First-principles data

formula; space group; theory; volume per atom [Å³ per atom]
MoPtNi2; I4/mmm; WC; 12.8